Formula & System & Functional & Remark & Result \\
\hline
one Ga atom on suspended single-layer h-BN with a double vacancy & where it lands & r²SCAN+rVV10 & - & Bader charge of Ga 1.09 e; Hirshfeld spin population of Ga, N↑ − N↓ 0.23 μ_B; net spin moment 1 μ_B; nearest-neighbor Ga–N distance 1.84 Å; nearest-neighbor Ga–B distance 2.14 Å \\
NH$_{2}$/NH-terminated amorphous Si$_{3}$N$_{4}$ (4.3 NH$_{2}$/nm², 4.3 NH/nm²) & RuO4 adsorbed on a full inhibitor layer of butyltrihydroxysilane (bound by Si(nBu)(OH)3 + NH2* → SiC4H11O3* + NH3; 3.4 per nm²), 1.16 nm² cell & r²SCAN+rVV10 & one patch of a glass that a learned potential made; the slab has a lower form & shortest O–H distance between the molecule and an inhibitor (O in the molecule, H in the inhibitor) 2.02 Å; h(Ru) of the precursor above the uppermost heavy atom of the unperturbed layer -0.8 Å; Bader charge of the adsorbate -0.10 e \\